When triclinic Au<sub>5</sub>Bi<sub>2</sub>Si<sub>2</sub> (P-1, no. 2) is calculated with r2SCAN, the mean Bader charge (Au) is -0.66 e, the mean Bader charge (Si) is 1.07 e and the mean Bader charge (Bi) is 0.58 e.

We ran r2SCAN on hexagonal FeLaNi<sub>4</sub> (P-6m2, no. 187) and found that its electrons per atom (filled shells, La 5d) is 2.6, its band centre from the Fermi level (filled shells, La 5d) is -2.97 eV, its electrons per atom (filled shells, La 4f) is 0.3, its band centre from the Fermi level (filled shells, La 4f) is -1.95 eV, its electrons per atom (filled shells, Fe 3d) is 6.6 and its band centre from the Fermi level (filled shells, Fe 3d) is -3.36 eV.

We ran r2SCAN+rVV10 on the 121Sb Mössbauer spectrum of Sr2LaSb2 (P-3m1) and found that its isomer shift against InSb (Sb) is 1.28 mm/s, its quadrupole coupling (Sb) is -2.29 mm/s, its field gradient Vzz (Sb) is 5.22 ×10²¹ V/m² and its field gradient's asymmetry (Sb) is 0.00.

We ran r2SCAN on hexagonal Ni<sub>6</sub>PtV (P-6m2, no. 187) and found that its absorption of a small sphere in water (400 to 700 nm) is 11 μm²/μm³ and its absorption of a small sphere in water (700 to 1350 nm) is 3.2 μm²/μm³.

When orthorhombic GeLi<sub>2</sub>MnO<sub>4</sub> (Pmn2<sub>1</sub>, no. 31) is calculated with r2SCAN+U, the magnetic moment is 0.0 μB per atom.

When monoclinic AuNiY (C2/m, no. 12) is calculated with r2SCAN, the formation energy is -0.6 eV per atom.

When hexagonal Cu<sub>3</sub>Mg<sub>3</sub>Y (P6<sub>3</sub>/m, no. 176) is calculated with r2SCAN, the states at the Fermi level is 0.44 per eV per atom.

When tetragonal CuMg<sub>5</sub> (P4/mmm, no. 123) is calculated with r2SCAN, the states at the Fermi level per eV per atom of its element (Cu 3d) is 0.055.

When monoclinic LaMnN<sub>4</sub>Sr (P2<sub>1</sub>/m, no. 11) is calculated with r2SCAN, the elastic constant (C46) is -8.8 GPa.

We ran r2SCAN on tetragonal HfNiPt<sub>2</sub> (P4/mmm, no. 123) and found that its nearest neighbours (Hf–Pt) is 2.76 Å and its nearest neighbours (Ni–Pt) is 2.76 Å.

When tetragonal Cl<sub>6</sub>InLiMn (P4<sub>2</sub>nm, no. 102) is calculated with r2SCAN+U, the mean spins with what they induce (Mn) is 5 μB.

When tetragonal AlBe<sub>4</sub>Np<sub>2</sub>Si<sub>3</sub> (P-4m2, no. 115) is calculated with r2SCAN, the sizes of spin moments (with spin-orbit coupling, Np) is 3.41 μB and the net spin moment (with spin-orbit coupling) is 7.83 μB per formula unit.

When triclinic Br<sub>2</sub>NbSSe (P-1, no. 2) is calculated with r2SCAN+rVV10 shifted to the HSE06 gap, the refractive index at 589 nm (at 15° from c) is 2.61, the refractive index at 589 nm (at 58° from b) is 2.75 and the refractive index at 589 nm (at 23° from a) is 2.85.

We ran r2SCAN on trigonal F<sub>6</sub>KLiTi (P312, no. 149) and found that its electrons per atom (filled shells, K 3p) is 6.0, its band centre from the valence band top (filled shells, K 3p) is -8.47 eV, its electrons per atom (filled shells, Ti 3d) is 1.7, its band centre from the valence band top (filled shells, Ti 3d) is -2.35 eV, its electrons per atom (filled shells, F 2p) is 5.6 and its band centre from the valence band top (filled shells, F 2p) is -1.12 eV.

When monoclinic Ga<sub>2</sub>Zn<sub>4</sub>Zr<sub>3</sub> (C2/m, no. 12) is calculated with r2SCAN, the resistivity times mean free path along worst axis is 24.4 ×10⁻¹⁶ Ω m².

We ran HSE06 on monoclinic Bi<sub>2</sub>O<sub>4</sub>Zn (C2/m, no. 12) and found that its computed least direct gap is 3.01 eV, its computed band gap with spin-orbit coupling is 2.71 eV and its computed least direct gap with spin-orbit coupling is 2.80 eV.

We ran r2SCAN on EuNi9Si2 (I41/amd) and found that its electrons per atom (filled shells, Si 3p) is 3.0 and its band centre from the Fermi level (filled shells, Si 3p) is -4.76 eV.

We ran r2SCAN on cubic Cu<sub>3</sub>Ir<sub>4</sub>O<sub>12</sub> (Im-3, no. 204) and found that its states at Fermi level with spin-orbit coupling is 0.70 per eV per atom and its cohesive energy with spin-orbit coupling is 4.57 eV/atom.

We ran r2SCAN on YCuGa2Al (I-4m2) and found that its nearest neighbours (Ga–Ga) is 2.43 Å, its nearest neighbours (Cu–Ga) is 2.51 Å, its nearest neighbours (Ga–Al) is 2.51 Å and its nearest neighbours (Y–Ga) is 3.10 Å.

We ran r2SCAN+U on rhombohedral Br<sub>6</sub>In<sub>2</sub>NaNp (R3, no. 146) and found that its mean Bader basin volume (Na) is 9.9 Å³, its mean Bader basin volume (In) is 35.2 Å³, its mean Bader basin volume (Np) is 22.2 Å³ and its mean Bader basin volume (Br) is 42.6 Å³.

We ran r2SCAN on Ba2Pd2Au15 (R-3m) and found that its mean Bader basin volume (Ba) is 24.1 Å³, its mean Bader basin volume (Pd) is 17.9 Å³ and its mean Bader basin volume (Au) is 19.8 Å³.

When monoclinic Ca<sub>2</sub>Pd<sub>3</sub>Sb<sub>2</sub> (C2/m, no. 12) is calculated with r2SCAN, the field gradient Vzz (Ca) is 1.52 ×10²¹ V/m², the field gradient's asymmetry (Ca) is 0.24, the quadrupole coupling size (Ca) is 1.50 MHz, the highest NQR line (Ca) is 0.320 MHz, the field gradient Vzz (Sb) is -14.4 ×10²¹ V/m² and the field gradient's asymmetry (Sb) is 0.85.

When hexagonal AuC<sub>2</sub>Cr<sub>4</sub>Ga (P-6m2, no. 187) is calculated with r2SCAN, the states at Fermi level with spin-orbit coupling is 0.42 per eV per atom.

We ran r2SCAN+rVV10 on cubic Cl<sub>6</sub>Cs<sub>2</sub>P (Fm-3m, no. 225) and found that its energy above hull is 0.0 meV/atom, its cohesive energy is 2.97 eV/atom and its density is 3.30 g/cm³.